DFT results

Compound & Symmetry & Method & a [angstrom] & Lattice parameter c [angstrom] & Crystallographic density D$_x$ [g/cm^3] & Mean nearest-neighbour distance [angstrom] & Shortest N–neighbor distance in the first coordination shell [angstrom] & Maximum first-shell N–neighbour separation r$_{max}$ [angstrom] \\
\hline
hafnium titanium nitride (HfTiN$_2$) & P4/mmm, tetragonal & PBE & 3.126 & 13.21 & 9.817 & 2.133 & 2.041 & 2.342 \\